Task: estimate the rev-vdW-DF2 result for an ordered monolayer of the carboxylic acid C12H25NO2 (R-COOH → RCOO* + ½ H2, R = 11-aminoundecyl) on bare Ag(111) (5.56 molecules per nm², 2 per cell) (remark: this kind of calculation missed its lab check).
Answer: adlayer thickness from the outermost atom of the uncoated surface to that of the adsorbates, disregarding hydrogen 16.2 Å

Task: estimate the rev-vdW-DF2 result for an ordered monolayer of the carboxylic acid C9H18O2 (R-COOH → RCOO* + H*, R = octyl, H* on a surface anion) on rutile SnO2, clean (110) surface (3.11 molecules/nm², 2 per cell) (remark: this kind of calculation missed its lab check; sensitive to the slab's thickness).
Answer: adlayer thickness from the outermost atom of the uncoated surface to that of the adsorbates, disregarding hydrogen 7.5 Å

Q: What does rev-vdW-DF2 give for an ordered monolayer of the alcohol C10H5F17O (R-OH → RO* + H*, R = 1H,1H,2H,2H-perfluorodecyl, H* on a surface anion) on bare monoclinic ZrO2(001) (3.73 molecules per nm², 1 per cell) (remark: this kind of calculation missed its lab check)?
A: The adlayer thickness from the outermost atom of the uncoated surface to that of the adsorbates, disregarding hydrogen is 13.4 Å.

Task: estimate the rev-vdW-DF2 result for an ordered monolayer of the alcohol C10H5F17O (R-OH → RO* + H*, R = 1H,1H,2H,2H-perfluorodecyl, H* on a surface anion) on rutile TiO2, clean (110) surface (2.09 molecules/nm², 2 per cell) (remark: this kind of calculation missed its lab check; sensitive to the slab's thickness).
Answer: adlayer thickness from the outermost atom of the uncoated surface to that of the adsorbates, disregarding hydrogen 8.8 Å